| compound | space group | case | theory | remark | result |
|---|---|---|---|---|---|
| Ru(0001) with adsorbed NH3 and no other surface species or termination layer | - | coverage 0.99 per nm², intact | rev-vdW-DF2 | - | shortest N-Ru bond length between adsorbate and surface 2.20 angstrom |
| InGaZnO4 in the amorphous phase | - | O atom (bonded to 2 Ga and 1 Zn; 3.07 Å from the defect) at an O vacancy (charge +2; the missing O was bonded to 2 In and 2 Zn; nearest metals Zn at 2.2 Å, In at 2.4 Å, In at 2.4 Å, Ga at 3.0 Å and Zn at 3.5 Å) | r2SCAN | such values missed their lab check; a learned potential made the glass; includes a lasting rearrangement of the glass | electric quadrupole coupling constant C_Q of the O-17 nucleus 4.51 MHz; ηQ 0.45 |
| alpha-quartz SiO2 | P3_221 | interstitial Ir (Ir_i), in its lowest form at each charge | HSE06 | energies and stresses disagree on it; not checked against measurements | pressure derivative of the (+2/+1) level position above the valence-band maximum 77 meV/GPa; pressure coefficient of EC − ε(+2/+1) 28 meV/GPa |